First-principles data

According to r2SCAN, CuCa₃N₂O [P4/mmm] (+3% uniaxial strain parallel to [001]) has a lattice constant a of 3.469 Å, a lattice constant c of 8.786 Å, a density of 3.578 g/cm³, a mean distance to the nearest neighbour of 2.159 Å, a shortest distance from Ca to its first shell of neighbours of 2.405 Å and a longest distance from Ca to its first shell of neighbours of 2.578 Å.
According to PBEsol, Sn₂Se₃ [C2/c] (fixed Pb₂Se₃ cell) has a mean distance to the nearest neighbour of 2.670 Å and a mean distance from the Sn site to its 6 nearest neighbours of 3.050 Å.
At the PBEsol level, Sr2Ca2AsBiO [I4mm] (+3% biaxial strain in the (110) plane, other dimensions held) shows an onset of strong absorption (10 per μm) of 1.797 eV, a reflectance at 589 nm of 36.07 %, a refractive index at 589 nm of 3.764, a refractive index at 193 nm of 1.046 and an extinction coefficient at 193 nm of 1.718.
According to PBEsol, TlHF₂ [R3̄m] has a formation energy of -1.7 eV per atom.
At the HSE12s level, Rb2MoF6 [P-3m1] shows a net magnetic moment of 0.2 μB per atom.
At the PBEsol level, Al₂B₂NAs₃ [Amm2] shows a density of states within about 0.2 eV of the Fermi level of 0.186 states/eV per atom.
According to r2SCAN, NbTa₄CrGe₆ [P2/m] has a density of 10.16 g/cm³, a mean distance to the nearest neighbour of 2.578 Å, a lattice constant a of 6.367 Å, a lattice constant b of 3.699 Å, a lattice constant c of 9.049 Å and a β of the conventional cell of 90.31 °.
According to G0W0+BSE, LiNaGeTeO₆ [R3] (-2% biaxial strain parallel to (0001)) has a binding energy of the lowest direct exciton of 1.219 eV, an energy of the lowest bright exciton of 5.599 eV and a refractive index at 589 nm with excitons of 1.778.